amorphous indium-gallium oxide (1:5 In:Ga), Ga atom (neighbours O at 1.84, 1.85, 1.90 and 2.28 Å; H at 1.59 Å; nearest metal Ga at 2.99 Å; 1.59 Å from the defect) at an O vacancy holding one H (charge +1; as H on metal; the missing O was bonded to 3 Ga; nearest metals Ga at 1.8 Å, Ga at 2.0 Å, Ga at 2.1 Å, Ga at 3.1 Å and Ga at 3.6 Å) by r2SCAN (remark: not checked against measurements; a learned potential made the glass; without the cell's charged background, about 0.2 eV higher per unit of positive charge; with the core hole its sign may differ) → Ga 1s binding energy shift without final-state effects, relative to the Ga average in the defect-free film -0.22 eV, initial-state contribution to the Ga 1s binding energy shift, referenced to the same atom with no defect present -0.13 eV